Simulation summary

| Formula | Space group | Theory | Result | experiment |
|---|---|---|---|---|
| AsCuGeS | R3m, no. 160 | HSE06+D3 | calculated smallest direct gap 0.54 eV; calculated E_gap with SO coupling 0.53 eV; ρ 5.19 g/cc; decomposition energy ΔEd (compound minus competing phases) -23 meV atom⁻¹ | - |
| TeSe | P3121 | HSE06 | calculated smallest direct gap 1.09 eV; calculated E_gap with SO coupling 0.86 eV | Se0.5Te0.5 (alloy, P3121): optical gap = 0.75 eV (approximate, nominal composition, optical absorption) |